Computed values

tetragonal BaRu2P2 in I4/mmm (r2SCAN structure) was studied in r2SCAN + Boltzmann transport with a constant mean free path (remark: not checked against measurements), where its Δρ⊥/ρ0 (orbital, averaged over three axes, Bλ = 100 T·nm) equals 0.39 %, its Δρ⊥/ρ0 (orbital, averaged over three axes, Bλ = 1000 T·nm) equals 23 %, its ordinary (orbital) longitudinal magnetoresistance averaged over three axes at a field–mean-free-path product of 100 T nm equals 0.12 % and its ordinary (orbital) longitudinal magnetoresistance averaged over three axes at a field–mean-free-path product of 1000 T nm equals 4.7 %.

cubic Nb3Ir in Pm-3n (r2SCAN structure) was studied in r2SCAN + Boltzmann transport with a constant mean free path (remark: not checked against measurements), where its Δρ⊥/ρ0 (orbital, averaged over three axes, Bλ = 100 T·nm) equals 1.8 %, its Δρ⊥/ρ0 (orbital, averaged over three axes, Bλ = 1000 T·nm) equals 38 %, its ordinary (orbital) longitudinal magnetoresistance averaged over three axes at a field–mean-free-path product of 100 T nm equals 0.80 % and its ordinary (orbital) longitudinal magnetoresistance averaged over three axes at a field–mean-free-path product of 1000 T nm equals 6.2 %.

tetragonal YPd2Si2 in I4/mmm (r2SCAN structure) was studied in HSE06 + Boltzmann transport with a constant mean free path (remark: not checked against measurements), where its Δρ⊥/ρ0 (orbital, averaged over three axes, Bλ = 100 T·nm) equals 0.69 %, its Δρ⊥/ρ0 (orbital, averaged over three axes, Bλ = 1000 T·nm) equals 22 %, its ordinary (orbital) longitudinal magnetoresistance averaged over three axes at a field–mean-free-path product of 100 T nm equals 0.28 % and its ordinary (orbital) longitudinal magnetoresistance averaged over three axes at a field–mean-free-path product of 1000 T nm equals 12 %.

Within r2SCAN + SOC + Boltzmann transport with a constant mean free path, ZrNiH in Cmcm (r2SCAN structure, axes a < c < b) (remark: not checked against measurements) is found to have a Δρ⊥/ρ0 (orbital, averaged over three axes, Bλ = 100 T·nm) of 1.5 %, a Δρ⊥/ρ0 (orbital, averaged over three axes, Bλ = 1000 T·nm) of 36 %, an ordinary (orbital) longitudinal magnetoresistance averaged over three axes at a field–mean-free-path product of 100 T nm of 0.75 % and an ordinary (orbital) longitudinal magnetoresistance averaged over three axes at a field–mean-free-path product of 1000 T nm of 15 %.

Within PBEsol + Boltzmann transport with a constant mean free path, orthorhombic CaPdAl in Pbcm (r2SCAN structure, axes c < a < b) (remark: not checked against measurements) is found to have a Δρ⊥/ρ0 (orbital, averaged over three axes, Bλ = 100 T·nm) of 2.1 %, a Δρ⊥/ρ0 (orbital, averaged over three axes, Bλ = 1000 T·nm) of 54 %, an ordinary (orbital) longitudinal magnetoresistance averaged over three axes at a field–mean-free-path product of 100 T nm of 0.71 % and an ordinary (orbital) longitudinal magnetoresistance averaged over three axes at a field–mean-free-path product of 1000 T nm of 14 %.

Within r2SCAN + Boltzmann transport with a constant mean free path, antiperovskite Y3TlC in Pm-3m (r2SCAN structure) (remark: not checked against measurements; its Fermi surface is small, so slight doping could change this greatly) is found to have a Δρ⊥/ρ0 (orbital, averaged over three axes, Bλ = 100 T·nm) of 8.5 %, a Δρ⊥/ρ0 (orbital, averaged over three axes, Bλ = 1000 T·nm) of 260 %, an ordinary (orbital) longitudinal magnetoresistance averaged over three axes at a field–mean-free-path product of 100 T nm of 1.9 % and an ordinary (orbital) longitudinal magnetoresistance averaged over three axes at a field–mean-free-path product of 1000 T nm of 12 %.

hexagonal ZrIr3B4 in P6_3/m (r2SCAN structure) was studied in HSE06 + Boltzmann transport with a constant mean free path (remark: not checked against measurements), where its Δρ⊥/ρ0 (orbital, averaged over three axes, Bλ = 100 T·nm) equals 0.80 %, its Δρ⊥/ρ0 (orbital, averaged over three axes, Bλ = 1000 T·nm) equals 31 %, its ordinary (orbital) longitudinal magnetoresistance averaged over three axes at a field–mean-free-path product of 100 T nm equals 0.53 % and its ordinary (orbital) longitudinal magnetoresistance averaged over three axes at a field–mean-free-path product of 1000 T nm equals 19 %.

Within r2SCAN + SOC + Boltzmann transport with a constant mean free path, Chevrel phase LiMo6Se8 in R-3 (r2SCAN structure) (remark: not checked against measurements) is found to have a Δρ⊥/ρ0 (orbital, averaged over three axes, Bλ = 100 T·nm) of 1.2 %, a Δρ⊥/ρ0 (orbital, averaged over three axes, Bλ = 1000 T·nm) of 43 %, an ordinary (orbital) longitudinal magnetoresistance averaged over three axes at a field–mean-free-path product of 100 T nm of 0.70 % and an ordinary (orbital) longitudinal magnetoresistance averaged over three axes at a field–mean-free-path product of 1000 T nm of 19 %.

Within PBEsol + Boltzmann transport with a constant mean free path, Ca2Pd3Ge in R-3m (r2SCAN structure) (remark: not checked against measurements) is found to have a Δρ⊥/ρ0 (orbital, averaged over three axes, Bλ = 100 T·nm) of 2.3 %, a Δρ⊥/ρ0 (orbital, averaged over three axes, Bλ = 1000 T·nm) of 61 %, an ordinary (orbital) longitudinal magnetoresistance averaged over three axes at a field–mean-free-path product of 100 T nm of 1.3 % and an ordinary (orbital) longitudinal magnetoresistance averaged over three axes at a field–mean-free-path product of 1000 T nm of 27 %.

Within LAK + Boltzmann transport with a constant mean free path, antiperovskite La3InN (r2SCAN structure) (remark: not checked against measurements; without dispersion, so weakly bound layers or chains may lie too far apart) is found to have a Δρ⊥/ρ0 (orbital, averaged over three axes, Bλ = 100 T·nm) of 1.1 %, a Δρ⊥/ρ0 (orbital, averaged over three axes, Bλ = 1000 T·nm) of 19 %, an ordinary (orbital) longitudinal magnetoresistance averaged over three axes at a field–mean-free-path product of 100 T nm of 0.27 % and an ordinary (orbital) longitudinal magnetoresistance averaged over three axes at a field–mean-free-path product of 1000 T nm of 2.8 %.

Within PBEsol + Boltzmann transport with a constant mean free path, rhombohedral Ni3C (nickel carbide) in R-3c (r2SCAN structure) (remark: not checked against measurements) is found to have a Δρ⊥/ρ0 (orbital, averaged over three axes, Bλ = 100 T·nm) of 1.1 %, a Δρ⊥/ρ0 (orbital, averaged over three axes, Bλ = 1000 T·nm) of 27 %, an ordinary (orbital) longitudinal magnetoresistance averaged over three axes at a field–mean-free-path product of 100 T nm of 0.54 % and an ordinary (orbital) longitudinal magnetoresistance averaged over three axes at a field–mean-free-path product of 1000 T nm of 11 %.

Within HSE06 + Boltzmann transport with a constant mean free path, B1 yttrium antimonide (r2SCAN structure) (remark: not checked against measurements; without dispersion, so weakly bound layers or chains may lie too far apart) is found to have a Δρ⊥/ρ0 (orbital, averaged over three axes, Bλ = 100 T·nm) of 2.0 %, a Δρ⊥/ρ0 (orbital, averaged over three axes, Bλ = 1000 T·nm) of 110 %, an ordinary (orbital) longitudinal magnetoresistance averaged over three axes at a field–mean-free-path product of 100 T nm of 0.13 % and an ordinary (orbital) longitudinal magnetoresistance averaged over three axes at a field–mean-free-path product of 1000 T nm of 1.6 %.